{"formula": "(011̄2)-oriented Hf2 Ta1 W3 surface", "sg": "#164", "xc": "DFT (r2SCAN)", "γ_surf [J/m2]": 2.5}
{"formula": "(210)-oriented Cl2 Cs1 O2 V1 surface", "sg": "#62", "xc": "r2SCAN+rVV10", "γ_surf [J/m2]": 0.2}
{"formula": "Al2Te3", "sg": "P61", "case": "(10-10) surface", "xc": "r2SCAN+rVV10", "γ_surf [J/m2]": 0.4}
{"formula": "(010)-oriented Ba3 Bi1 Li1 Te2 surface", "sg": "#64", "xc": "r2SCAN+rVV10", "γ_surf [J/m2]": 0.4}
{"formula": "(11̄0)-oriented Ca1 Li4 Mg2 N6 Si2 surface", "sg": "#2", "xc": "DFT (r2SCAN)", "γ_surf [J/m2]": 1.1}
{"formula": "(100)-oriented Ag1 Bi2 O6 P1 surface", "sg": "#33", "xc": "r2SCAN+rVV10", "γ_surf [J/m2]": 0.7}
{"formula": "(101)-oriented Be1 Co1 O4 Rh1 surface", "sg": "#91", "case": "no spin", "xc": "DFT (r2SCAN)", "γ_surf [J/m2]": 1.8}
{"formula": "LiMo3B8", "sg": "C2/m", "case": "(111) surface", "xc": "DFT (r2SCAN)", "γ_surf [J/m2]": 1.9}